Computed values

crystal	system	functional	remark	result
clean (1̄11) surface of HfO₂ in the monoclinic phase	band of the C-H stretch of CH3 bonded to N (the highest in wavenumber of 3 such; one mode per cell) at the reacting site after the step SiMe3(NMe2) → SiMe3* + NMe2*, cell area 1.3 nm²	DFT-PBEsol	not checked against measurements; the product may have lower forms; rough, from few k-points	infrared intensity (per cell, summed over both in-plane directions) 1.6 km/mol
amorphous oxide with a metal composition of In:Ga:Zn = 1:3:6	Zn atom (bonded to 4 O; 2.61 Å from the defect) at an O vacancy holding one H (charge -1; as H on metal; the missing O was bonded to 1 Ga and 2 Zn; nearest metals Ga at 1.5 Å, Zn at 1.7 Å, Zn at 1.8 Å, Zn at 2.7 Å and Ga at 3.3 Å)	DFT-r2SCAN	not checked against measurements; a learned potential made the glass; metals trap two of the electrons, and in HSE06 such forms are almost never as stable as charge +1; without the cell's charged background, about 0.2 eV higher per unit of positive charge; with the core hole its sign may differ	initial-state Zn 1s binding-energy shift (relative to its element's mean in the defect-free film) -0.15 eV; initial-state Zn 1s binding-energy shift (relative to the same atom without the defect) -0.29 eV